r²SCAN with semicore states run on a-GaZnO (Ga:Zn = 1:5), Zn atom (bonded to 4 O at 1.99 to 2.05 Å), pristine, quenched model 7 (remark: such values missed their lab check; a learned potential made the glass) finished: ⁶⁷Zn NMR quadrupolar coupling parameter C_Q = 31.9 MHz
LAK on r²SCAN geometries run on amorphous In-Zn oxide (In:Zn = 1:5), Zn atom (bonded to 3 O and 1 H; to 4 O without the defect; 1.72 Å from the defect) at an O vacancy holding two H (charge +2; as one H on metal and a hydroxyl; the missing O was bonded to 4 Zn; nearest metals Zn at 1.7 Å, Zn at 2.0 Å, Zn at 2.2 Å, Zn at 2.6 Å and In at 3.1 Å) (remark: such values missed their lab check; a learned potential made the glass; includes a lasting rearrangement of the glass) finished: ⁶⁷Zn NMR quadrupolar coupling parameter C_Q = 18.4 MHz
LAK on r²SCAN geometries run on a-InZnO (In:Zn = 1:2), Zn atom (bonded to 4 O and 1 H; to 4 O without the defect; 1.87 Å from the defect) at interstitial H (charge -1; as H on metal; nearest metals In at 1.8 Å, Zn at 1.9 Å, Zn at 2.1 Å, In at 2.9 Å and In at 2.9 Å) (remark: such values missed their lab check; a learned potential made the glass; usually not the lowest form at this charge) finished: ⁶⁷Zn NMR quadrupolar coupling parameter C_Q = 26.1 MHz